Computed values

BEEF-vdW gives a (010)-oriented Al2Cu surface in P21/m, No. 11 (8.4 Å film) a calculated E_gap of 0.0 eV. When bulk Al2Cu (Al2Cu type, I4/mcm) is measured, the band gap is 0 eV (a metal, no gap).